We ran SG4 on the (110) surface of ScZr2Bi (Cmcm) (8.3 Å film) and found that its computed electronic band gap is 0.00 eV. When La substituting for Ba in Ba1 Ga4 (I4/mmm) (substitution level 1/5) is calculated with PET-MAD-S 1.6 (machine-learned potential), the energy of substitution is -0.31 eV. We ran GGA-PBEsol on Mo3 Nb1 Ta2(110) surface (P4/mmm) (6.8 Å thick film) (remark: doubtful) and found that its near-Fermi-level density of states (DOS, window half-width ≈ 0.2 eV) is 1.094 states/eV per atom. When I substituting for Te (site 3 of 4) in Mo3 S4 Ta1 Te4 (Pm) (substitution level 1/8) is calculated with r2SCAN+rVV10, the unit-cell parameter a is 5.831 Å, the unit cell dimension b is 3.401 Å, the unit cell dimension c is 13.60 Å, the ⟨d⟩ from the doped site to its 3 NNs is 2.783 Å and the per-atom volume change ΔV/V0 is 0.260 %. We ran GGA-PBEsol on a neutral vacancy on the Si sublattice (site 3 of 11) in Ge1 Si11 Sn2 (Cm) (42-atom supercell, referenced to the pure elements) (remark: doubtful) and found that its E_f is 1.26 eV. We ran HSE06 on Cd1 Hg1 O1 Se1(100) surface (Pca21) (6.7 Å thick film) and found that its electron affinity is 4.53 eV. When In1 N1 Sc1 Y2 (P4/mmm) is calculated with HSE06, the near-Fermi-level density of states (DOS, window half-width ≈ 0.4 eV) is 0.412 states/eV per atom. When the (100) surface of CdHgS2 (P-4m2) (10.4 Å film) is calculated with GGA-PBEsol, the valence band maximum below the vacuum level is 5.69 eV. We ran GGA-PBEsol on a thin (110)-oriented layer of Ir1 W1 (~8 Å thick ({100} of the parent cubic lattice), outermost Ir replaced by Pt) and found that its average nearest-neighbor distance ⟨dNN⟩ is 2.652 Å, its geometric thickness (center to center of the outermost atoms) is 5.677 Å and its substituent–host nearest-neighbor distance in the film is 2.661 Å. We ran vdW-DF2 on a neutral vacancy on the Zn sublattice in ordered Mg0.25Cd0.5Zn0.25O (P1) (32 atoms/cell) and found that its cell spin magnetic moment is 1.974 μ_B and its maximum site-projected spin moment is 0.260 μ_B. We ran GGA-PBEsol on a neutral In-on-Ba antisite in Ba1 In1 P1 (P4/nmm) (24 atoms/cell) (remark: doubtful: the average over energy may be far from the value at the Fermi level itself, and can even change the other way) and found that its near-Fermi-level density of states (DOS, window half-width ≈ 0.4 eV) is 0.331 states/eV per atom. We ran HSE06 on Al substituting for Si in Sr3Fe3Si2NbO14 (P321) (1 in 6) (remark: not the ground state) and found that its energy of substitution is 3.38 eV. We ran r²SCAN on a neutral Cs vacancy (14-fold site) in Cs5CuBi2 (R-3m) (32-atom cell) and found that its mean outward relaxation of the nearest neighbours around the defect is -0.098 Å and its maximum host-atom displacement Δr_max is 0.258 Å. We ran PBEsol+DMFT on O4 Ti1 V1 (P-1) and found that its largest paramagnetic-state d-shell local moment at long times is 0.973 μ_B and its maximum equal-time d-shell moment is 1.581 μ_B. We ran MACE-MPA-0 (machine-learned potential) on Ni substituting for Rh in Rh (Fm-3m) (1 in 27) and found that its energy of substitution is 0.18 eV. When Au2 Ga1 La1 Si1 (P4/nmm) is calculated with r2SCAN+D3(BJ), the cell volume per atom is 19.8 Å³ per atom. We ran GGA-PBEsol on a nanosheet of Hf1 Se6 Sn2 (P-31m) (3 monolayers) and found that its computed electronic band gap is 0.31 eV. We ran PET-OMat-S (machine-learned potential) on a neutral Pt-on-Al antisite in Al4 Ni2 Pt1 Ru1 (P4/mmm) (32-atom supercell, referenced to the pure elements) and found that its E_f is 0.90 eV. When Cd1 Sb1 Tl1(010) surface (Pnma) (4.9 Å thick film) is calculated with HSE06, the electron affinity is 3.34 eV. We ran rVV10 on S9 Se1 Ta2 W3 (R3m) and found that its near-Fermi-level density of states (DOS, window half-width ≈ 0.4 eV) is 0.288 states/eV per atom. We ran r²SCAN on a neutral vacancy on the Al sublattice in NiAl (nickel monoaluminide) (I41/amd) (36 atoms/cell) and found that its near-Fermi-level density of states (DOS, window half-width ≈ 0.4 eV) is 0.367 states/eV per atom. When a neutral B self-interstitial in B1 Co6 Si2 (P-62m) (27 atoms/cell) is calculated with r²SCAN, the near-Fermi-level density of states (DOS, window half-width ≈ 0.4 eV) is 0.696 states/eV per atom, the spin polarization near EF is -61.36 %, the cell spin magnetic moment is 18.14 μ_B and the maximum site-projected spin moment is 1.260 μ_B. When Ag2 Cl6 Zr1 (R-3) is calculated with GGA-PBEsol (remark: doubtful), the hole effective mass mh* harmonically averaged over directions is 1.956 m0. When a neutral vacancy on the W sublattice (site 1 of 3) in C8 Si5 W3 (Pm) (64-atom supercell, referenced to the pure elements) is calculated with HSE06 (remark: doubtful: it includes the strain energy of another functional's geometry), the E_f is 1.36 eV.